Simulation summary

r2SCAN+rVV10 predicts that monoclinic Co2NbSe3 (cobalt niobium selenide) (space group P2_1/m) has an average partial charge on cobalt by Bader partitioning of 0.29 e, an average partial charge on niobium by Bader partitioning of 1.47 e and an average partial charge on selenium by Bader partitioning of -0.68 e.